[DFT-PBEsol] HgTlAsSe in R3m: formation energy from the elements = 0.0 eV/atom
[hybrid DFT (HSE06)] Al6PAs5 in R3, on the lattice of Ga6PAs5: computed lowest direct bandgap = 2.676 eV, median optical transition energy = 5.444 eV
[DFT (r2SCAN)] Ba3Sr3Zn2CdGa3 in Imm2: formation energy from the elements = -0.3 eV/atom
[PET-OMat-S (machine-learned potential)] Fe₇Mn₃ in P3m1, +6.75% shear deformation between [0001] and [112̄0]: ΔE vs. the undeformed cell = 15.81 meV/atom, shearing stress (τ) = 7.168 GPa
[DFT (r2SCAN)] SrRuO₃ in Imma, biaxially strained by +2% in the (010) plane, cell otherwise fixed: average nearest-neighbor distance = 2.114 Å, shortest center-to-vertex distance in the Ru coordination polyhedron = 1.989 Å, longest center-to-vertex distance in the Ru coordination polyhedron = 2.030 Å
[DFT-PBEsol] Cs₃KRb₂O₆ in Imm2, biaxially strained by +2.4% in the (001) plane, cell otherwise fixed: directional harmonic mean hole mass ⟨1/mh*⟩⁻¹ = 2.176 m₀, ΔE vs. the undeformed cell = 4.163 meV/atom, mean in-plane stress (negative in compression) = 1.332 GPa
[DFT-PBEsol] Ga₃N₂Sb in R3: DOS within ~0.4 eV of EF = 0.091 states/eV per atom
[r2SCAN+D3(BJ)] CuNbS₃ in P2₁/m: formation energy from the elements = -0.8 eV/atom